{"formula": "ScIn2CrO6", "sg": "R3, #146", "case": "Sn-for-Cr substitution, 1 out of 4", "xc": "M06-SX", "remark": "doubtful: the moment doesn't fit the electron count, so bands are partly filled on this k-mesh", "theoretical widest gap in the density of states around E_F [eV]": 3.489, "theoretical E_gap (HOMO-LUMO) [eV]": 0.000, "cell spin magnetic moment [μB]": 9, "largest on-site spin moment [μB]": 2.989}
{"formula": "Cd2SnO4", "sg": "C2/m, #12", "case": "(100)-oriented surface, 10.0 Å slab", "xc": "r2SCAN", "surface energy γ [J m-2]": 0.70}
{"formula": "Pd5Au4Ag2", "sg": "P-1", "case": "Pt substituting for Ag, 1 in 6", "xc": "SG4", "remark": "doubtful: it includes the strain energy of another functional's geometry", "energy of substitution [eV]": 0.35}
{"formula": "Zr3TiSeTe7", "sg": "P3m1", "case": "neutral Te vacancy (site 4 of 7), 36-atom cell, from the pure elements", "xc": "HSE06+D3(BJ)", "remark": "doubtful: it includes the strain energy of another functional's geometry", "formation energy E_f [eV]": 3.38}
{"formula": "ordered LiMg0.25Zn0.25Cd0.5As", "sg": "I-42m, #121", "xc": "PET-MAD-S 1.6 (machine-learned potential)", "arithmetic mean of the Voigt and Reuss shear moduli [GPa]": 37.68, "E_VRH [GPa]": 91.33, "highest zone-center phonon frequency of the computed cell [cm-1]": 364.1, "formation energy referenced to the P-4m2 phases of Li2MgCdAs2 and Li2ZnCdAs2 [meV atom⁻¹]": 2.148, "Poisson's ratio (Voigt–Reuss–Hill average)": 0.212, "polycrystalline P-wave velocity [km s⁻¹]": 4.748}
{"formula": "Pd3AuP8", "sg": "R-3, #148", "xc": "HSE06", "E_f [eV atom⁻¹]": -0.33}
{"formula": "InTeS", "sg": "Cmcm, #63", "case": "(100)-oriented surface, 7.8 Å slab", "xc": "PBEsol", "remark": "doubtful", "N(E) within ~0.2 eV of E_F [states/eV per atom]": 0.362}
{"formula": "La2PtGa", "sg": "P21/m, #11", "xc": "PBEsol", "N(E) within ~0.4 eV of E_F [states/eV per atom]": 0.988}
{"formula": "VPtGa", "sg": "I4mm", "case": "(110) surface, 9.8 Å film", "xc": "r2SCAN+SOC", "vacuum work function [eV]": 4.50}
{"formula": "ordered Hf0.75Ti0.25S0.5Se1.5", "sg": "C2/m, #12", "case": "two-dimensional (2D) nanosheet, 2-layer slab", "xc": "r2SCAN+D3(BJ)", "CBM depth below vacuum [eV]": 5.41}
{"formula": "TiO2-II", "sg": "Pbcn, #60", "case": "Ag-for-Ti substitution, 1 out of 8", "xc": "mBEEF", "remark": "doubtful: it includes the strain energy of another functional's geometry", "energy of substitution [eV]": 11.27}
{"formula": "W3GeSi5", "sg": "Fmm2, #42", "case": "Bi-for-Si substitution (next to 1 Ge, 4 Si and 5 W), 1 out of 15", "xc": "r2SCAN", "energy of substitution [eV]": 4.44}
{"formula": "Ti5MnIr6", "sg": "P2/m, #10", "case": "Ta-for-Ti substitution (next to 8 Ir and 4 Ti), 1 out of 10", "xc": "MS-B86bl", "remark": "not the ground state", "N(E) within ~0.4 eV of E_F [states/eV per atom]": 0.653, "DOS spin polarization near E_F [%]": -8.10, "cell spin magnetic moment [μB]": 8.411, "largest on-site spin moment [μB]": 3.794}
{"formula": "CoNi2Si3", "sg": "P21/m, #11", "xc": "HSE06", "N(E) within ~0.4 eV of E_F [states/eV per atom]": 0.148}
{"formula": "Rh3Ga4", "sg": "R-3m, #166", "case": "Au-for-Rh substitution (14-fold site), 1 out of 12", "xc": "OFR2", "N(E) within ~0.4 eV of E_F [states/eV per atom]": 0.396}
{"formula": "MoNi2", "sg": "P6/mmm, #191", "case": "Co-for-Ni substitution, 1 out of 24", "xc": "PBEsol", "unit-cell edge length a [Å]": 4.048, "lattice constant c [Å]": 2.506, "average distance from the impurity site to the 11 nearest atoms [Å]": 2.532, "volumetric strain based on volume per atom [%]": -0.007}